Calculated properties

ScYAl2N4 (space group P4/mmm) was studied in PET-OMat-S (machine-learned potential), where its atomic volume equals 11.3 Å³/atom.
MnFeCo2 (space group P4mm) (uniaxially strained by +0.5% along [100]) was studied in MEAM (force field), where its atomic volume equals 11.5 Å³/atom.